crystal	space group	system	method	remark	result
hydroxylated cubic bixbyite In₂O₃(111) at a bridging OH coverage of 3.4 per nm²	-	band of the In-O stretch of O bonded to In and Mo (mixed with the Mo-Cl stretch of Cl bonded to Mo; one mode per cell) at the reacting site after the step O-H* + MoO2Cl2 → O-MoO2Cl* + HCl, 1.8 nm² cell	PBEsol	not checked against measurements; noisy force constants; the product may have lower forms	infrared intensity per cell for polarization perpendicular to the surface 3.9 km/mol
monoclinic HfO₂	P2₁/c	defect pair of a tungsten substitutional on hafnium and a zirconium substitutional on hafnium, charge +1, spin 1/2, about C1 symmetry, nucleus: Hf with 7 O at 2.03 to 2.24 Å, 3.3 Å from the atom with the most spin	PBEsol on HSE06 geometries	hardly checked against measurements for such a metal; the isotropic part lacks core polarization	¹⁷⁷Hf isotropic hyperfine parameter a_iso 11.0 MHz; axial part (A∥ − A_iso)/2 of the ¹⁷⁷Hf hyperfine tensor 0.54 MHz
aqueous cleavage of the Ga-O bond of Ga(OH)2(H2O)-OZn(OH)(H2O)2 (a cluster model of an oxide of In, Ga, Zn or Sn, such as IGZO or ITO) by water	-	3 further explicit waters, in pure water, hydrolysis	ωB97M-V/SMD//B3LYP-D4	this method missed its lab check; includes the metal's uptake of water; the metal may hold too few waters; forms with a further bridge, which can be much lower, were left out	electronic barrier to Ga–O bond scission measured from the separated reactants -20.0 kJ mol⁻¹
pre-reactive complex of the abstraction Ti(CH₃)Cl₃ + OH → Ti(CH₂)Cl₃ + H₂O in the gas phase	-	doublet	ωB97X-D3(BJ)	-	entropy relative to the separated reactants at 298 K and 1 bar -121.4 J/(mol K); additional inter-reactant Ti–O bond distance 1.76 Å; Mayer bond order for the additional inter-reactant Ti-O bond 1.17; Hirshfeld charge of the first reactant fragment 0.12 e; α minus β electron population on the first reactant's atoms 1.00
2×1-reconstructed Si(100) surface with each dimer atom capped by a single hydrogen atom	-	reaction Si-H* + TaF5 → Si-TaF4* + HF (ligand exchange on a hydrogen-ended surface), 1.18 nm² cell	r²SCAN+rVV10	-	ZPE contribution to E_a (from the adsorbed state) -0.07 eV; ZPE contribution to the barrier height measured from the separated reactants -0.05 eV; zero-point energy correction to the adsorption energy before reaction 0.02 eV; ZPE contribution to ΔE_rxn (separated products relative to separated reactants) -0.01 eV
HfZrO4	Cmmm	Rh on Hf's site	DD-RSH-CAM	-	shortest Rh–O bond length, q = -3 2.25 Å; Δr(Rh) from the lattice site, q = -3 0.00 Å; shortest Rh–O bond length, q = -5 1.97 Å; Δr(Rh) from the lattice site, q = -5 1.30 Å
gas-phase dissociative electron attachment e⁻ + SiCpMe3 → SiMe3⁻ + Cp	-	-	CCSD(T)//ωB97X-D3(BJ)	not checked against measurements	thermochemical reaction threshold ΔE(0 K) 2.39 eV
α-cristobalite SiO₂(101) surface with 4.9 NH₂/nm²	-	band of the Si-N stretch of NH2 bonded to Si (one mode per cell) at the reacting site before the step N-H* + SiMe3(NMe2) → N-SiMe3* + HNMe2, 1.6 nm² cell	PBEsol	not checked against measurements; one of several forms of this termination; rough, from few k-points	IR intensity per cell summed over both in-plane directions 38 km/mol
4H-SiC	P63mc	Cl on C's site, 4H polytype, hexagonal (h) C site, neutral, 1 unpaired electron, 1e20 defects/cm³	PBEsol (partly with r²SCAN force constants) + T-matrix and Boltzmann transport	the same calculation in r2SCAN missed its lab check; leaves out scattering by the defect's spin or reorientation; from a small supercell, whose images affect the defect strongly	mean defect scattering rate of 2 THz phonons 0.31 ns⁻¹; mean defect scattering rate of 3 THz phonons 2.2 ns⁻¹; mean defect scattering rate of 4 THz phonons 12 ns⁻¹; mean defect scattering rate of 6 THz phonons 250 ns⁻¹; mean defect scattering rate of 8 THz phonons 160 ns⁻¹; mean defect scattering rate of 12 THz phonons 110 ns⁻¹
interstitially incorporated Sb in amorphous Ti₄₂Si₈N₅₀	-	relaxed from the largest voids, mean over sites	PBEsol on r²SCAN geometries	not checked against measurements; a learned potential made the glass; the glass settled further at some sites	E_sol (ref. bulk Sb) 0.11 eV
SiO₂/Al₀.₂₅Ga₀.₇₅N stack with interfaces on the polar Al₀.₂₅Ga₀.₇₅N faces	-	Ga atom (bonded to 3 N at 1.93 to 2.00 Å and 1 O at 2.10 Å; 0.0 Å from the defect's centre; 0.7 Å into the Al0.25Ga0.75N from the interface at the metal face (0001) of Al0.25Ga0.75N) at a Ga dangling bond (backed by three N) (charge +1; 0.7 Å into the Al0.25Ga0.75N from the interface at the metal face (0001) of Al0.25Ga0.75N) in a stack	PBEsol ΔSCF on HSE06 geometries	atoms' shifts narrowly missed their lab check; one small model of the interface	Ga 2p core-level shift relative to the same atom in the defect-free structure 1.45 eV; initial-state contribution to the Ga 2p core-level shift relative to the same atom without the defect 1.35 eV; screening part of the defect-induced Ga 2p core-level shift (same atom, with vs. without the defect) 0.10 eV
N on O's site near the interface of amorphous HfO2 on amorphous In3GaZn2O8	-	2.6 Å into the amorphous In3GaZn2O8 from interface 1, at a site bonded to 3 In + 1 Zn	HSE06	one site in one model	net spin polarization N↑ − N↓ in charge state 0 1 μ_B; d(N–Zn), shortest bond of the N atom, q = 0 1.988 Å; net atomic charge on the N atom from IAO population analysis, charge state 0 -0.86 e; maximum Hirshfeld spin moment on a single atom (N), charge state 0 0.69 μ_B
decomposition of surface-bound MoO₂Br₂ to surface-bound MoO₂Br and Br on Mo(321) with 12.6 coadsorbed NH per nm²	-	1.11 nm² cell	RPBE//rev-vdW-DF2	-	E_a,app (from the gas-phase reactant) -1.90 eV
Ce-doped anatase TiO₂ (I41/amd) with 1.56% of the Ti sites substituted (4.6×10²⁰ cm⁻³)	-	periodic array of neutral dopants, at the undoped r2SCAN lattice, no spin-orbit coupling	TASK on r²SCAN geometries	not checked against measurements	calculated undoped host band gap 2.993 eV; calculated occupied–unoccupied gap of the doped cell on the sampled k-grid 3.003 eV
ZrSiO₄	I4₁/amd	lanthanum substitutional on zirconium, charge 0, spin 1/2, about C1 symmetry, nucleus: Zr with 8 O at 2.05 to 2.31 Å, 2.11 Å from the atom with the most spin	r²SCAN on HSE06 geometries	the defect's images may have set the spin's place	⁹¹Zr nuclear quadrupole coupling constant (NQCC) -26.5 MHz; Voronoi spin population of the atom -0.012 electrons
reaction Rh(acac)(cod)* → Rh(CH3C(O)CHC(CH2)O)(cod)* + H* on Rh(211) precovered with 1.1 acac per nm²	-	1.78 nm² cell, acac: acetylacetonate, cod: 1,5-cyclooctadiene	harmonic transition-state theory on RPBE//rev-vdW-DF2	may be too fast, as any rise to the separated fragments isn't counted	common logarithm of the reaction probability per surface collision from the gas phase at 300 °C, layer blocking not included -12.7